Computed values

Crystal & System & Theory & Remark & Result \\
\hline
a-SiO$_{2}$ (4.1 OH/nm²) & reaction O-[C6H12BO2]* + MoO2Cl2 → O-MoOCl2(O[C6H12BO2])* at a full inhibitor layer of pinacolborane (bound by HBpin + H* → BC6H12O2* + H2; 2.8 per nm²), supercell area of 1.45 nm² & r2SCAN+rVV10 & an unconfirmed saddle; one patch of a glass that a learned potential made; the reference layer relaxed to a lower form; the slab has a lower form & d$_{short}$(B-O) of the reacting pairs at the TS 1.49 Å; reacting B-O distance at the transition state (longer of two) 1.83 Å; Mo–O distance of the forming or breaking bond in the activated complex 2.10 Å \\
clean amorphous InGaZnO$_{4}$ surface & C atom (in C2H6N; bonded to 3 H and N; one of 2 alike) of the adsorbed product of the step Ta(NMe2)5 → Ta(NMe2)4* + NMe2*, adsorption density 0.86 nm⁻² & r2SCAN ΔSCF on r2SCAN+rVV10 geometries & its lab check passed, but had no case like this; one small patch, and a learned potential made the glass; the product may have lower forms & binding energy E$_{b}$ of the carbon 1s level with respect to the vacuum level of the surface without adsorbates (calibrated to one measured line) 291.08 eV \\
OH on the (001) face of fluorinated monoclinic HfO$_{2}$ with 7.6 bridging F/nm² & undissociated, 0.95 molecules/nm² & r2SCAN+rVV10 & one of several forms of this termination; the surface is metastable, as it has a lower form & total Bader charge summed over the adsorbate atoms, net of nuclear charge -0.28 e; ΔE$_{vac}$ on adsorption -0.28 eV; absolute Hirshfeld spin moment of the adsorbate 0.55 Bohr magnetons \\
H-terminated Si(110) except at the reaction site & reaction SiH3* + H* → SiH2* + H2(g) (elimination from an adsorbed fragment; the group's H leaves with the other site's H) at two bonded surface atoms (Si-SiH3 and Si-H), surface supercell of 1.25 nm² & r2SCAN+rVV10 & the path's product lies well above the lowest & change in the reaction energy on including ZPE, with the products fully separated -0.15 eV \\